Task: estimate the DFT-r2SCAN result for NaYO2 in C2/c.
Answer: formation energy -3.07 eV per atom

Task: estimate the DFT-HSE06 result for ZnBa$_2$Se$_3$ in Pnma.
Answer: computed band gap 2.66 eV

Task: estimate the r²SCAN+U result for MoAlO$_3$ in P2$_1$/m.
Answer: computed least direct gap 3.51 eV

Task: estimate the Boltzmann equation in r²SCAN+rVV10 result for Tl2Cd5Se8 in I-4m2.
Answer: share of the lattice thermal conductivity that is tunnelling between modes at 300 K by the Boltzmann equation in r2SCAN 4.81 %, ratio of the best direction's lattice thermal conductivity to the worst's at 300 K by the Boltzmann equation in r2SCAN 1.23, lattice thermal conductivity in its worst direction at 300 K by the Boltzmann equation in r2SCAN 2.14 W/(m K), mean width of the phonons, as a share of their frequency, at 300 K by the Boltzmann equation in r2SCAN 2.29 % and mean lattice thermal conductivity in r2SCAN with dispersion forces at 300 K 2.31 W/(m K)